Calculated properties

Formula  Space group  Case  Functional  Remark  Result
the aqueous conversion of [Sn(C2H3O2)(OH)3(H2O)2] (octahedral, singlet, ligand bound by 1 carboxyl O) to [Sn(C2H3O2)(OH)3(H2O)] (octahedral, singlet, ligand bound by 2 carboxyl O)  -  balanced by liquid water; ligand, in any protonation state: acetate  ωB97M-V/SMD//B3LYP-D4 with 12 explicit outer waters and a learned potential's vibrations  not checked against measurements; unsure by about 10 kJ/mol  standard Gibbs energy difference (products − reactants) at 25 °C 10.0 kJ mol⁻¹
amorphous WO3 with 4.1 OH per nm² (a model of tungsten's native oxide)  -  reaction butanal → butanal* (bound by its C and its O), 1.46 nm² cell, gas at 10 Pa  transition-state theory on ωB97M-V//r²SCAN+rVV10  r2SCAN+rVV10 missed its lab check on sticking probabilities; a higher saddle may lie on the way; an unconfirmed saddle; from a constrained structure, not a true saddle; one patch of a glass that a learned potential made; with estimated vibrations  log10 of the first-order rate constant for reaction of the adsorbed species, in s⁻¹, at 250 °C 0.6
bare Si(100), with buckled dimers (p(2×2))  -  Cl atom (bonded to Ta, and to Si of the surface; one of 2 alike) of intact adsorbed TaCl5, coverage 0.85 per nm²  r²SCAN+rVV10  partly dissociated, with a bond stretched by over 18%; at best metastable, as a reacted form is lower  bond length d(Cl-Ta) 2.68 angstrom; d(Cl–Si_surf) 2.29 angstrom; vertical offset Δz from the highest non-H atom of the pre-adsorption surface 1.6 angstrom
Cu2O(100) with 5.6 bridging OH per nm² (a model of copper's native oxide)  -  reaction Mo(MeCp)(CO)2(NO) → Mo(MeCp)(CO)(NO)* + CO (Mo(MeCp)(CO)2(NO) = dicarbonyl(methylcyclopentadienyl)(nitrosyl)molybdenum), 1.43 nm² cell, gas at 10 Pa  transition-state theory on rev-vdW-DF2//r²SCAN+rVV10  this method missed its lab check on sticking probabilities; with estimated vibrations  log10 of the site-normalised net rate (s⁻¹) at 150 °C, parallel reactions not considered -12.4; log10 of the site-normalised net rate (s⁻¹) at 250 °C, parallel reactions not considered -10.4; log10 of the site-normalised net rate (s⁻¹) at 350 °C, parallel reactions not considered -9.0; log10 of the site-normalised net rate (s⁻¹) at 450 °C, parallel reactions not considered -8.0
Mn at the Σ11 (332)[1-10] STGB of Cu (fcc)  -  0.83 solute atoms per nm²  DFT-r2SCAN  this method missed its lab check  ΔE_seg of the lowest-energy segregation site vs. the most stable bulk Cu site (negative = favourable) -0.25 eV
silicon dangling bond back-bonded to three carbon atoms near the interface of SiO2 on the polar basal faces of 4H-SiC (model #2)  -  0.7 Å into the 4H-SiC from interface 1, the Si face, (0001), of 4H-SiC against SiO2, total charge 0, reaction: Si• + H2 → Si-H + H  RPBE  one path at one site in one model; the end is hardly a minimum; no saddle lies above both ends; the same calculation in HSE06 missed its lab check  reverse barrier 0.00 eV
N on O's site in amorphous In-Ga-Zn oxide (In:Ga:Zn = 2:1:3)  -  at an O site originally bonded to In at 2.05 Å, Zn at 2.16 Å, In at 2.28 Å, In at 2.29 Å  HSE06 (relaxed in HSE06)  a learned potential made the glass; not checked against measurements, and a related check on crystals missed; one site in one model  trap depth E_c − E_t (0/+1) 0.36 eV; trap depth E_c − E_t (−1/0) 0.68 eV; trap level E_t − E_v (−1/+1) 1.66 eV; trap level E_t − E_v (0/+1) 1.82 eV; trap level E_t − E_v (−1/0) 1.50 eV
OH elimination from gaseous SO(OH)2⁺ yielding SO(OH)⁺  -  parent molecule: sulfurous acid  ωB97M-V//ωB97X-D3(BJ)  not checked against measurements  E_diss at 0 K 1.56 eV
C  Fd-3m  Al on C's site, charge 0, spin 1/2, about C3v symmetry, nucleus: C with 4 C at 1.54 Å, 2.73 Å from the atom with the most spin, mean of 3 alike  DFT-HSE06  -  ¹³C Fermi contact term a -3.60 MHz; anisotropic ¹³C HFC A_aniso (A∥ = A_iso + 2A_aniso) 0.55 MHz; spin density integrated over the atom's Voronoi cell -0.001 electrons; integrated s spin density inside the atomic PAW sphere -0.001 electrons
aqueous conversion of [NbO(C2H6O7P2)(OH)(H2O)2] (octahedral, singlet, ligand bound by 2 phosphoryl O, protonated at alcohol O and phosphoryl O ×2) to [Nb(C2H6O7P2)(OH)3(H2O)] (octahedral, singlet, ligand bound by 2 phosphoryl O, protonated at alcohol O and phosphoryl O ×2)  -  balanced by liquid water; ligand, in any protonation state: 1-hydroxyethane-1,1-diphosphonate  ωB97M-V/SMD//B3LYP-D4 with 12 explicit outer waters and a learned potential's vibrations  not checked against measurements; unsure by about 10 kJ/mol; a species often fell apart among outer waters  standard Gibbs energy difference (products − reactants) at 25 °C 15.0 kJ mol⁻¹
amorphous InGaZnO4 of low density (4.75 g/cm³)  -  Ga atom (bonded to 4 O; 2.81 Å from the defect) at interstitial H (charge -1; as H on metal; nearest metals Ga at 1.6 Å, Ga at 2.0 Å, Ga at 2.8 Å, Zn at 3.3 Å and In at 3.4 Å)  LAK on r²SCAN geometries  such values missed their lab check; a learned potential made the glass; usually not the lowest form at this charge  nuclear quadrupole coupling constant C_Q of ⁷¹Ga -19.0 MHz
gas-phase reaction Al(CH2CHCH2)(C2H5)2 → Al(CH2CHCH2) + CH3CH2CH2CH3  -  -  optB88-vdW//PBE0-D3(BJ)  not checked against measurements  enthalpy of reaction at 298 K 90.4 kJ mol⁻¹
methylated amorphous SiO2 as a model for SiOCH, with 2.8 Si–CH3 nm⁻² and 1.4 OH nm⁻²  -  reaction EtOH → OEt* + H* (by O-H scission, opening one of the surface's Si-O bonds; EtOH = ethanol), 1.45 nm² cell  ωB97M-V//r²SCAN+rVV10  r2SCAN+rVV10 missed its lab check on barriers; one patch of a glass that a learned potential made; the slab may have a lower form  E_a from the adsorbed state 0.97 eV; E_TS relative to the separated reactants 0.20 eV
free-standing Hf0.5Zr0.5O2 slab (parent phase: polar orthorhombic Pca21, orientation: (110), cation layers: 8)  -  polar axis c, Hf and Zr in alternate planes, with 1 HCl taken up on each face per 37 Å² cell  r²SCAN+rVV10  not checked against measurements  cation Bader charge averaged over cation layer 1 on both sides (layer 1 = outermost) 2.62 e; cation Bader charge averaged over cation layer 2 on both sides (layer 1 = outermost) 2.67 e; cation Bader charge averaged over cation layer 3 on both sides (layer 1 = outermost) 2.67 e; cation Bader charge averaged over cation layer 4 on both sides (layer 1 = outermost) 2.67 e
OH/H-terminated Si0.5Ge0.5(100) (OH on Si and H on Ge in each dimer, alternating sides of the row)  -  etch step (*Ge)(*GeH)(*Si)Si(OH) + HF(g) + H2O(g) → (*Ge)(*GeH)(*Si)SiF + H2O(g) + H2O(g) (HF replacing OH, with H2O as the proton's relay), at the Si that starts bonded to O at 1.66, Si at 2.36, Ge at 2.40 and Ge at 2.47 Å, whose 1.66 Å bond breaks, 1.22 nm² cell  HSE06-D3(BJ)//r²SCAN+rVV10  its k-points omit Γ, so the gap may be too wide; one random arrangement of the alloy; the saddle covers only part of the step  theoretical electronic gap of the thin slab model at the TS geometry, counting surface states 1.85 eV
amorphous Ga-Zn oxide (Ga:Zn = 5:1)  -  Ga atom (neighbours O at 1.75, 1.78 and 1.82 Å; nearest metal Ga at 3.01 Å; 2.43 Å from the defect) at an O vacancy (charge +2; the missing O was bonded to 2 Ga and 2 Zn; nearest metals Ga at 2.2 Å, Ga at 2.4 Å, Zn at 2.5 Å, Zn at 2.7 Å and Ga at 3.0 Å)  LAK ΔSCF on r²SCAN geometries  not checked against measurements; a learned potential made the glass; includes a lasting rearrangement of the glass; without the cell's charged background, about 0.2 eV higher per unit of positive charge  ΔBE(Ga 2p) relative to the Ga mean in the defect-free film 1.16 eV
amorphous In-Ga-Zn oxide (In:Ga:Zn = 2:1:1)  -  In atom (neighbours O at 2.11, 2.17, 2.17, 2.18 and 2.21 Å; nearest metal Ga at 3.11 Å; 2.64 Å from the defect) at an O vacancy holding one H (charge 0; as H on metal; the missing O was bonded to 3 In and 1 Zn; nearest metals Ga at 1.7 Å, In at 1.8 Å, In at 2.3 Å, Zn at 2.9 Å and In at 3.6 Å)  HSE06 on r²SCAN geometries  not checked against measurements; a learned potential made the glass; this method's Ga and In couplings were 30 to 70% too small in two measured radicals; the isotropic part lacks core polarization; this form is never the stable one in HSE06  isotropic hyperfine constant A_iso of ¹¹⁵In 125 MHz; smallest-magnitude principal value of the ¹¹⁵In hyperfine tensor 121 MHz; intermediate-magnitude principal value of the ¹¹⁵In hyperfine tensor 121 MHz; A_max(¹¹⁵In) (hyperfine principal value of largest magnitude) 133 MHz
a Ga dangling bond (backed by three N) with added O near the interface of SiO2 on the polar faces of GaN  -  0.6 Å into the GaN from interface 1, the Ga face, (0001), of GaN against SiO2  DFT-HSE06  one site in one model; the passivant also bonds to other atoms  net spin magnetic moment in charge state +1 0.00 μ_B; shortest bond distance from the O atom, to a neighbouring N, charge state +1 1.493 angstrom; net atomic charge on the O atom from IAO population analysis, charge state +1 -0.50 e
wurtzite GaN  P63mc  Co on Ga's site, charge 0, spin 2, about Cs symmetry, nucleus: Ga with 4 N at 1.94 to 1.95 Å, 3.18 Å from the atom with the most spin, mean of 2 alike, the higher in isotropic coupling's size of 2 such  DFT-HSE06  the isotropic part lacks core polarization  ⁶⁹Ga isotropic hyperfine coupling 6.04 MHz; axial hyperfine coupling constant b of ⁶⁹Ga (with A∥ = a + 2b) 1.36 MHz
zinc-blende GaAs  -  Nb substitutional on Ga, neutral, 2 unpaired electrons, 1e20 defects/cm³  r²SCAN + T-matrix and Boltzmann transport  this method missed its lab check; leaves out scattering by the defect's spin or reorientation  κ_ph at 300 K for a 20 nm phonon-boundary scattering length 6.26 W/m-K; κ_ph at 300 K for a 100 nm phonon-boundary scattering length 12.9 W/m-K; κ_ph at 300 K for a 1000 nm phonon-boundary scattering length 22.7 W/m-K
hydroxylated α-Al2O3(0001) surface with 15.3 bridging OH groups per nm²  -  band of the antisymmetric Mo-F stretch of F bonded to Mo (mixed with the skeletal bend at Al bonded to six O; one mode per cell) at the reacting site after the step O-H* + O-MoF5* → (O)2MoF4* + HF (earlier: MoF6 binds at O-H and loses F as HF), 1.4 nm² cell  r²SCAN+rVV10  the product may have lower forms; less sure, as it couples to atoms that were held  contribution of the assigned motion to the band 51 %
wurtzite MgO with 5 Be for Mg in 16 formula units  -  one quasi-random cell, stress-free  DFT (LDA)  not checked against measurements; the wurtzite cell's phonons weren't tested  energy relative to the rock-salt phase 20.6 meV per formula unit
bixbyite In2O3  Ia-3  Be on In's site, C2-symmetric In site, charge -1, Be relaxed off the site, no free-carrier scattering, 1e20 defects/cm³, 300 K, relaxation-time approximation  HSE06 (partly with r²SCAN force constants) + T-matrix and Boltzmann transport  the same calculation in r2SCAN missed its lab check on dopants that give free carriers; the defect's scattering is probably a little low  50% accumulation frequency of the lattice thermal conductivity 1.3 THz; MFP at the 50% point of the phonon thermal conductivity accumulation function 110 nm
Mo(110) surface with a 1/2 ML (2×1) oxygen overlayer in threefold sites  -  O atom (bonded to H and C, and to 2 Mo of the surface) of intact adsorbed EtOH, coverage 0.89 per nm²  PBEsol ΔSCF on r²SCAN+rVV10 geometries  -  binding energy of the O 1s photoemission line (zero at the Fermi level, calibrated using one measured line) 533.88 eV